Relaxed structures from a DFT study of the reaction Si-N + HBr → Si-Br + H-N of one molecule with one Si-N bond in amorphous Hf2Si2O5N2

They can include metastable forms, forms that only their symmetry keeps from distorting, and reference structures, such as a clean host or a free molecule. Many lattices were held, and may come from another functional. Learned potentials proposed many of the starting structures, and made any amorphous part.

A cell of the film after the reaction (1 Br, 1 H, 20 Hf, 20 N, 50 O and 20 Si atoms), relaxed in r2SCAN+rVV10:
112
Lattice="11.173 -0.1768 -0.0694 -0.1798 10.9036 -0.0753 -0.0705 -0.0753 11.4822" pbc="T T T"
Si 7.182 10.178 -0.104
O 7.757 0.845 0.108
O 3.375 8.629 0.273
O 9.697 6.149 0.378
O 4.83 4.951 0.496
N 5.782 7.51 0.582
Hf 9.843 8.262 0.66
O 0.665 4.613 0.883
O 4.159 0.2 1.009
O 10.418 10.146 1.008
N 6.589 3.24 1.072
Hf 3.82 6.67 1.113
Si 7.452 1.853 1.387
O 6.953 9.812 1.525
O 1.414 1.412 1.609
Si 6.743 8.177 1.783
O 0.131 7.625 1.983
O 8.309 7.725 1.988
Si 0.46 0.179 2.103
O 8.935 2.041 2.072
Hf 1.844 3.438 2.228
O 3.116 4.94 2.18
Hf 10.588 5.478 2.255
O 6.522 1.163 2.548
O 3.641 2.41 2.499
Hf 5.006 3.977 2.523
Hf 3.268 0.452 2.752
O 8.798 5.323 2.808
O 5.747 5.805 2.822
N 3.251 7.578 2.91
N 1.342 10.091 2.889
N 11.007 3.567 3.087
Si 10.028 2.22 3.218
O 10.835 0.74 3.319
N 6.257 8.254 3.441
Hf 1.374 8.033 3.573
N 4.377 10.016 3.691
Hf 6.447 10.567 3.666
Hf 7.402 6.296 3.783
Si 4.539 8.246 3.75
Br 7.282 3.477 4.269
O 2.02 3.56 4.302
O 4.589 4.038 4.523
N 0.143 6.365 4.499
O 8.365 -0.031 4.612
O 10.738 8.73 4.597
O 9.671 2.283 4.83
N 2.672 0.875 4.926
Hf 0.627 10.673 4.951
O 8.772 6.948 5.224
Hf 0.089 4.224 5.302
Si 2.294 2.423 5.441
Si 10.347 7.344 5.37
O 4.331 7.916 5.355
O 1.984 9.201 5.379
O 5.795 0.759 5.538
Si 9.152 0.915 5.656
Si 5.548 4.548 5.684
Hf 3.785 10.138 5.672
N 6.644 5.864 5.828
O 0.834 2.523 6.153
N 10.481 0.153 6.331
O 3.247 3.041 6.626
O 1.667 5.181 6.582
O 4.321 5.452 6.594
O 8.105 1.56 6.722
Si 6.49 1.515 6.814
O 5.449 9.394 6.828
N 10.113 4.676 6.923
N 5.782 3.231 7.004
Hf 5.502 7.323 7
H 4.785 2.916 7.063
Si 3.058 4.58 7.109
Hf 8.386 5.956 7.139
N 10.277 7.42 7.156
O 3.584 0.065 7.588
Hf 0.52 6.176 7.931
O 7.522 7.808 7.882
Si 10.764 0.338 7.984
O 6.139 0.874 8.248
O 7.882 4.01 8.245
O 1.138 0.117 8.422
Si 6.277 4.114 8.51
O 6.125 5.753 8.492
O 1.883 7.505 8.491
O 10.556 1.788 8.619
Hf 4.984 10.104 8.629
O 3.185 4.525 8.705
O 9.587 10.237 8.677
Hf 9.924 3.567 8.758
Si 2.636 0.423 8.885
O 4.923 7.955 8.884
Hf 9.33 8.354 8.858
O 3.104 1.909 9.302
O 8.928 6.209 9.356
N 0.369 4.915 9.538
Si 3.583 3.374 9.798
N 5.364 3.511 9.852
N 3.043 10.145 9.868
Hf 6.407 7.418 10.179
O 10.905 8.141 10.333
Hf 1.806 8.166 10.296
O 9.133 3.754 10.605
N 5.622 9.853 10.605
Si 8.786 5.299 10.736
N 8.074 8.756 10.737
Si 1.364 4.934 10.938
O 7.128 5.377 10.933
O 2.528 3.686 11.008
N 2.181 6.393 11.202
Si 6.029 4.146 11.332
Si 4.021 9.94 11.278
